crystal, space group, theory, electron effective mass [m0]
paraelectric LiNbO3, R-3c, r2SCAN, 0.64
Ba4HgCdAs4, Cm, r2SCAN, 0.18
KSbI₄, "C2/m, monoclinic", r2SCAN, 0.71
BaPb₂S₃, "Cmcm, orthorhombic", r²SCAN+rVV10, 0.33